First-principles data

Calculations on a neutral N vacancy (site 3 of 6) in TaW3Mo2N6 [#156] (48-atom supercell, referenced to the pure elements) with r²SCAN+D3(BJ) yield a defect formation enthalpy ΔH_f of 1.4 eV.